Calculated properties

| compound | space group | case | method | remark | formation energy [eV per atom] |
|---|---|---|---|---|---|
| orthorhombic GaB2As2Sb | Imm2, no. 44 | - | r²SCAN+rVV10 | - | 0.09 |
| CrRh2 | I4/mmm | - | MACE-MPA-0 (machine-learned potential) | - | -0.09 |
| orthorhombic W3TaS4Se4 | Imm2, no. 44 | - | HSE06+D3(BJ) | - | -0.88 |
| TiAl5TaMn2 | Cm | - | PBEsol | - | -0.21 |
| HfPd8 | I4/mmm | - | PET-OMat-S (machine-learned potential) | - | -0.46 |
| trigonal Ag3Pt4Ir | P3m1, no. 156 | - | LDA | doubtful: it includes the strain energy of another functional's geometry | 0.11 |
| monoclinic NiMnSrGe2 | C2, no. 5 | - | PET-OMat-S (machine-learned potential) | - | -0.39 |
| hexagonal GaNiZr | P-62m, no. 189 | - | SevenNet-l3i5 (machine-learned potential) | - | -0.66 |
| Co3GeSi | Cmcm | spins ferromagnetic | LDA | doubtful: it includes the strain energy of another functional's geometry | -0.31 |
| hexagonal AlPdTi | P6_3/mmc, no. 194 | - | r²SCAN | - | -0.70 |
| rhombohedral MnCa2Br6 | R-3, no. 148 | - | rev-vdW-DF2 | - | -1.86 |
| monoclinic Co2Y2Mg3 | C2/m, no. 12 | - | MACE-MPA-0 (machine-learned potential) | - | -0.13 |